compound & space group & case & functional & E$_{vac}$ − E$_{F}$ [eV] \\
\hline
Sn3Sb2As & I4/mmm & (110) surface, 12.0 Å film & DFT-r2SCAN & 4.62 \\